Computed values

non-polar orthorhombic (Pbcn) HfO2 with Sc on 6.25% of the cation sites and V on 6.25% of the cation sites, stress-free, one quasi-random Hf28Sc2V2O64 cell by r²SCAN+rVV10 -> volume per cation site 35.87 Å³
Pca2₁ HfO2 with 6.25% La on cation sites and compensating vacancies on 1.56% of O sites, dopants filling adjacent cation planes perpendicular to the b axis in turn, stress-free Hf30La2O63 supercell, uniform polarization switching through the Pbcm phase, oxygen passing through the cation planes by r²SCAN+rVV10 -> volume per cation site (TS) 33.09 Å³, calculated energy band gap (at the transition state) 3.77 eV
antipolar o-HfO2 (Pbca) with 12.5% Gd cation substitution compensated by 3.12% vacancies on the O sublattice, in-plane lattice fixed to the polar phase's (111) plane at +2% biaxial strain, most stable orientation of this phase, one Hf28Gd4O62 special quasirandom structure by r²SCAN+rVV10 -> volume per cation site 34.61 Å³, σ_∥ (mean in-plane stress, tensile positive) 5.5 GPa
cobalt-doped wurtzite ZnO (16.7% of cation sites), zero external stress, random alloy modelled by one Zn40Co8O48 SQS by r²SCAN+rVV10 -> volume per cation site 23.41 Å³, axial ratio 1.611, average internal structural parameter u 0.3798, total magnetization of the cell, spin only, initialized ferromagnetically 24 μB